Computed values

compound & case & theory & remark & ¹⁴N quadrupole coupling constant e²qQ/h [MHz] & site spin magnetisation (Voronoi-cell integration) [electrons] \\
\hline
GaN & vacancy–manganese complex (V$_{Ga}$–Mn$_{Ga}$), charge +1, spin 2, about C1 symmetry, nucleus: N with 3 Ga at 1.93 Å, 3.89 Å from the atom with the most spin & r²SCAN on HSE06 geometries & a state with opposed spins is lower; the ground state is unsure & 3.60 & 0.772 \\
AlN & vacancy–gallium complex (V$_{N}$–Ga$_{Al}$), charge +2, spin 1/2, about Cs symmetry, nucleus: N with 3 Al at 1.88 to 1.91 Å and 1 Ga at 1.90 Å, 1.9 Å from the atom with the most spin & r²SCAN on HSE06 geometries & - & 1.52 & 0.049 \\